Simulation summary

## PdIr4Nb5(101) surface (P4/mmm), 11.2 Å thick film
PET-OMAD-S (machine-learned potential) results
surface energy: 2.70 J/m²

## PtNi2F8(110) surface (C2/m), 10.8 Å thick film
r2SCAN results
remark: not the ground state
surface energy: 1.09 J/m²

## TaAs2 (C2/m), (010) surface, 5.1 Å film
PET-MAD-S 1.6 (machine-learned potential) results
surface energy: 1.84 J/m²

## Al3Ga2Zr(001) surface (C2/c), 7.8 Å thick film
LDA results
remark: doubtful: it includes the strain energy of another functional's geometry
surface energy: 1.03 J/m²

## Sn3Ag2Se8(110) surface (C2/m), 13.0 Å thick film
r2SCAN+rVV10 results
surface energy: 0.19 J/m²

## Ga3CuIr4(100) surface (I4/mmm), 6.4 Å thick film
PET-OMat-S (machine-learned potential) results
surface energy: 1.61 J/m²

## In2IrSr(001) surface (Cmcm), 16.1 Å thick film
SCAN+rVV10 results
remark: doubtful: it includes the strain energy of another functional's geometry
surface energy: 1.06 J/m²

## SnNi6Te2(100) surface (I4mm), 3.7 Å thick film
HSE12s results
remark: doubtful: it includes the strain energy of another functional's geometry
surface energy: 1.19 J/m²

## V6Ga2C (I4/mmm), (101) surface, 4.4 Å film
HSE06 results
remark: doubtful: it includes the strain energy of another functional's geometry
surface energy: 2.34 J/m²

## ordered ZnSe0.2Te0.8(010) surface (Cm), 4.2 Å thick film
PET-MAD-S 1.6 (machine-learned potential) results
surface energy: 0.30 J/m²

## HfPd2Cu (Pmmn), (100) surface, 9.1 Å film
r2SCAN results
surface energy: 1.73 J/m²

## GaIn4As4Sb(100) surface (Imm2), 8.6 Å thick film
r2SCAN+D3(BJ) results
surface energy: 0.64 J/m²